DFT results

crystal; symmetry; case; theory; remark; result
CuIr; P4/nmm; -; DFT-PBEsol; -; "c13 199.7 GPa; c33 263.8 GPa; c44 150.9 GPa; Poisson's ratio (Hill) 0.295; polycrystalline longitudinal sound velocity 4.926 km/s; S-wave velocity of the polycrystalline material 2.656 km/s"
CuHf4Si; P4/mcc; neutral interstitial O, periodic cell with 24 atoms; DFT (r2SCAN); -; mean density of states in a window of roughly ±0.4 eV centred on E_F 0.780 states/eV per atom
Si2CGe; Fmm2; (110) surface, 8.1 Å slab; DFT (r2SCAN); -; electron affinity 4.55 eV
Ba2N2Cl; C2/c; -; hybrid DFT (HSE06); -; mean density of states in a window of roughly ±0.4 eV centred on E_F 0.174 states/eV per atom
Ti8Ge4AlSnPb2; C2/m; -; r²SCAN+SOC; -; mean density of states in a window of roughly ±0.4 eV centred on E_F 0.596 states/eV per atom
TiZr2S3Se3; -; Sc on the Zr site (next to 3 S and 3 Se) in a sheet, 1 of 6 replaced; DFT (r2SCAN); doubtful; substitution energy E_sub 0.23 eV
MoSi2-type AlCr2; -; Si on the Cr site, 1 of 18 replaced; hybrid DFT (HSE06); -; mean density of states in a window of roughly ±0.4 eV centred on E_F 0.441 states/eV per atom
Fe3Ti2As2; R3m; -; DFT-PBEsol; -; "c13 136.7 GPa; c33 342.7 GPa; c44 104.8 GPa; Poisson's ratio (Hill) 0.279"